DFT-r2SCAN predicts that LaVO4 (I41/a) has a static permittivity of 17.7. r2SCAN and r2SCAN+rVV10 gives AuCN (P6mm) a static permittivity of 6.8. r2SCAN and r2SCAN+rVV10 predicts that Br$_{6}$PbRb$_{4}$ (R$\bar{3}$c) has a static permittivity of 7.2. DFT-r2SCAN predicts that gamma-tungstic oxide has a static permittivity of 86.7. Experimentally, it has a static permittivity of 300. r2SCAN and r2SCAN+rVV10 predicts that tellurium(IV) oxide (C2/c) has a static permittivity of 11.2. In the lab, TeO2 (P41212) shows a static permittivity of 23.44 (single crystal). r2SCAN and r2SCAN+rVV10 gives AlInSe$_{3}$ (Cmc2$_{1}$) a static permittivity of 11.4. r2SCAN and r2SCAN+rVV10 predicts that Ag$_{3}$NbSe$_{2}$Te$_{2}$ (Cmm2) has a static permittivity of 6.8. r2SCAN+U and HSE06 predicts that Ca2MnO3 (P-3m1) has a static permittivity of 17.3. DFT-r2SCAN predicts that B$_{2}$C$_{2}$Sr (I4/mcm) has a static permittivity of 17.8. r2SCAN+U and HSE06 gives BaFeO$_{6}$Te (P312) a static permittivity of 13.0. r2SCAN and r2SCAN+rVV10 gives GaInMgTe$_{4}$ (I$\bar{4}$) a static permittivity of 10.4. r2SCAN and r2SCAN+rVV10 gives Sr4OI6 (P63mc) a static permittivity of 9.0.